{"compound": "LaTaN2O", "space_group": "P3221", "method": "WC", "remark": "doubtful: it includes the strain energy of another functional's geometry", "energy relative to the Fmmm structure [meV/atom]": -22.11}
{"compound": "YTaN2O", "space_group": "C2/m", "method": "MACE-MPA-0 (machine-learned potential)", "energy relative to the Fmmm structure [meV/atom]": -13.41}